Formula, System, Method, Remark, Result
the reaction Mo(CO)2(NO)* → Mo(CO)2* + NO* on Mo(111), -, RPBE//rev-vdW-DF2, -, activation energy from the adsorbed reactant 0.20 eV
RhCl(CO)* fragmentation step giving RhCl* + CO* on an Rh(111) slab, -, r2SCAN+rVV10//rev-vdW-DF2, the same calculation in rev-vdW-DF2 missed its lab check; an earlier saddle may be higher; the slab's lower magnetic state isn't used, activation energy from the adsorbed reactant 0.51 eV
reaction Ru(EtCp)(dmpd)* → Ru(cyclo[C(CHCH3)CHCHCHCH])(dmpd)* + H* on Ru(0001) precovered with 0.6 (EtCp) per nm², "1.59 nm² cell, dmpd: 2,4-dimethylpentadienyl", rev-vdW-DF2, this method missed its lab check on clean surfaces' barriers, "activation energy from the adsorbed reactant 0.38 eV; transition-state energy relative to that on the clean surface, both referenced to the gas phase 0.30 eV"
CH3NH* → CH3* + NH* on Al-terminated θ-CuAl2(001), -, rev-vdW-DF2, this method missed its lab check, activation energy from the adsorbed reactant 1.81 eV
surface reaction OBO_ads → BO_ads + O_ads on single-crystal Ir(111), -, r2SCAN+rVV10//rev-vdW-DF2, the same calculation in rev-vdW-DF2 missed its lab check, activation energy from the adsorbed reactant 1.57 eV
the reaction NO* → N* + O* on W(110), -, optB88-vdW//rev-vdW-DF2, the same calculation in rev-vdW-DF2 missed its lab check; the saddle has no imaginary mode on a rigid slab; the saddle is mainly another motion than the bond's breaking, activation energy from the adsorbed reactant 0.02 eV
reaction AlH(N(CH3)2)2* → AlH(N(CH3)2)* + N(CH3)2* on Al-terminated Al3Ta(110), -, rev-vdW-DF2, this method missed its lab check, activation energy from the adsorbed reactant 1.05 eV; E_TS − E(gas-phase reactant) -1.99 eV
the reaction cyclo[CCCHCHCH]* → CCHCHCHC* on Si/Ti-terminated C54-TiSi2(131) (axes a < b < c), -, RPBE//rev-vdW-DF2, -, activation energy from the adsorbed reactant 1.60 eV
Al(CH3CH(CH2)CH3)2I* → Al(CH3CH(CH2)CH3)2* + I* on the Al/Sc-terminated Al3Sc(111) surface, -, rev-vdW-DF2, this method missed its lab check; an adsorbate has partly split, activation energy from the adsorbed reactant 0.02 eV
"loss of one F atom from adsorbed SiF2N(CH3)2 to the surface, forming SiFN(CH3)2* and F*, on Si-terminated CoSi2(111)", -, r2SCAN+rVV10//rev-vdW-DF2, the same calculation in rev-vdW-DF2 missed its lab check, activation energy from the adsorbed reactant 0.99 eV
the reaction AlH2F* → AlHF* + H* on Al/Co-terminated CoAl(110), -, r2SCAN+rVV10//rev-vdW-DF2, the same calculation in rev-vdW-DF2 missed its lab check; the slab's lower magnetic state isn't used, activation energy from the adsorbed reactant 0.02 eV; E_TS − E(gas-phase reactant) -3.99 eV
reaction Ru(acac)2(CO)2* → Ru(CH3C(O)CC(CH3)O)(acac)(CO)2* + H* on Ru/Si-terminated CsCl-type RuSi(110), acac: acetylacetonate, rev-vdW-DF2, this method missed its lab check, activation energy from the adsorbed reactant 0.98 eV; E_TS − E(gas-phase reactant) -0.02 eV
"loss of one H atom from adsorbed CH3NH2 to the N/Ti-terminated TiN(100) surface, leaving CH3NH* and H*", -, r2SCAN+rVV10//rev-vdW-DF2, the same calculation in rev-vdW-DF2 missed its lab check, activation energy from the adsorbed reactant 1.10 eV; E_TS − E(gas-phase reactant) -0.02 eV
surface reaction CH2* → CH* + H* on the Si-terminated IrSi(011) surface (axes b < a < c), -, RPBE//rev-vdW-DF2, -, activation energy from the adsorbed reactant 1.28 eV
"H–P bond cleavage in adsorbed PH, leaving H* and P*, on NiSi2(111) with Si termination", -, rev-vdW-DF2, this method missed its lab check, activation energy from the adsorbed reactant 0.16 eV
transfer of one hydrogen atom from adsorbed Mo(NH2)Br4 to the Mo/N-terminated β-Mo2N(001) surface to leave adsorbed Mo(NH)Br4, -, RPBE//rev-vdW-DF2, -, activation energy from the adsorbed reactant 1.39 eV
Cl loss from SiCl2* to give SiCl* and Cl* on the Si-terminated (10-11) facet of hexagonal-phase MoSi2, -, optB88-vdW//rev-vdW-DF2, the same calculation in rev-vdW-DF2 missed its lab check; the saddle has no imaginary mode on a rigid slab; the surface itself rearranges, activation energy from the adsorbed reactant 0.22 eV; E_TS − E(gas-phase reactant) -2.16 eV
the reaction SiHCH3* → SiCH3* + H* on Ni-terminated δ-Ni2Si(100) (axes b < a < c), -, rev-vdW-DF2, this method missed its lab check, activation energy from the adsorbed reactant 0.30 eV
dissociation of adsorbed SiHCH3 into adsorbed SiCH3 and H on Cu(111), -, rev-vdW-DF2, this method missed its lab check, activation energy from the adsorbed reactant 0.22 eV